Cs2AsCl5 (No. 107) | r2SCAN+rVV10 | enthalpy of formation -1.7 eV atom⁻¹
MnCd7Cu16Si8S32 (No. 8) | hybrid DFT (HSE06) | enthalpy of formation -0.7 eV atom⁻¹
In2ZnCu2S5 (No. 8) | DFT (r2SCAN) | enthalpy of formation -0.7 eV atom⁻¹
BiKTe2 (No. 166) | DFT (r2SCAN) | enthalpy of formation -0.7 eV atom⁻¹
LaTh31 (Pm-3m) | DFT (r2SCAN) | enthalpy of formation 0.0 eV atom⁻¹
Sc7LuAg8Cs16Br48 (No. 225) | HSEsol | enthalpy of formation -1.7 eV atom⁻¹
chalcopyrite SnZnAs2 | HSE06+D3 | enthalpy of formation -0.2 eV atom⁻¹ [experiment: formation enthalpy = -58.6 kJ/mol, or -0.152 eV/atom]
Sr20LuAu7O32 (I-42m) | r2SCANh | enthalpy of formation -2.3 eV atom⁻¹
Bi2MgCa2 (No. 36) | r2SCAN+rVV10 | enthalpy of formation -0.9 eV atom⁻¹
Ru3NiAs6P2 (No. 10) | DFT (r2SCAN) | enthalpy of formation -0.4 eV atom⁻¹
RuNi2Sc8 (No. 12) | DFT (r2SCAN) | enthalpy of formation -0.3 eV atom⁻¹
Sn12Au4Ca (No. 204) | DFT (r2SCAN) | enthalpy of formation -0.2 eV atom⁻¹
Ag4SnSe5 (P1) | DFT (r2SCAN) | enthalpy of formation -0.2 eV atom⁻¹
LiNiVO4 (P4322) | hybrid DFT (HSE06) | enthalpy of formation -2.2 eV atom⁻¹
TcCuAl2 (P4/mmm) | DFT (r2SCAN) | enthalpy of formation -0.4 eV atom⁻¹
Ir2Y6O (No. 14) | DFT (r2SCAN) | enthalpy of formation -1.2 eV atom⁻¹
spinel Co2TiO4 (Fd-3m) | DFT (r2SCAN) | enthalpy of formation -2.1 eV atom⁻¹ [experiment: formation enthalpy = -1447 kJ/mol (298 K)]
Os4Sr7O19 (No. 12) | DFT (r2SCAN) | enthalpy of formation -2.2 eV atom⁻¹
Cu3YS3 (No. 148) | DFT (r2SCAN) | enthalpy of formation -1.0 eV atom⁻¹
Bi2Pt3S2 (No. 199) | DFT (r2SCAN) | enthalpy of formation -0.4 eV atom⁻¹
β-Al3Dy (No. 166) | DFT (PBEsol) | enthalpy of formation -0.5 eV atom⁻¹
Ga16Cu16Te16SeS15 (No. 1) | r2SCANh | enthalpy of formation -0.5 eV atom⁻¹
Ba3HgIn (Cmcm) | r2SCAN+rVV10 | enthalpy of formation -0.5 eV atom⁻¹
CrTe16Se7O56 (No. 8) | HSE06+D3 | enthalpy of formation -0.9 eV atom⁻¹
TiCuNaS3 (No. 62) | r2SCANh | enthalpy of formation -1.3 eV atom⁻¹
Ga3PdSr (No. 63) | DFT (r2SCAN) | enthalpy of formation -0.7 eV atom⁻¹
Dy2TeS2 (No. 62) | DFT (r2SCAN) | enthalpy of formation -2.1 eV atom⁻¹
ReW2Ti (No. 71) | DFT (r2SCAN) | enthalpy of formation -0.2 eV atom⁻¹
SnMgCu2Se4 (No. 82) | DFT (r2SCAN) | enthalpy of formation -0.6 eV atom⁻¹
K6Si2O7 (No. 14) | r2SCAN+rVV10 | enthalpy of formation -2.4 eV atom⁻¹
NaMnSi2O6 (C2/c) | r2SCAN+U | enthalpy of formation -2.7 eV atom⁻¹
TaZrS4 (No. 10) | optB86b-vdW | enthalpy of formation -1.4 eV atom⁻¹